First-principles data

Crystal; Symmetry; Theory; Remark; Electronic density of states near the Fermi level (within about 0.4 eV) [states/eV per atom]; Near-E_F spin polarization [%]; Largest atomic spin magnetic moment [μB]
tetragonal YbFe₄Ge₂; P4₂/mnm; r²SCAN; 4f moments left out; 0.708; -22.93; 2.315